formula  space group  functional  volume [Å³/atom]
BaY2Se3  C2/m  SevenNet-l3i5 (machine-learned potential)  27.6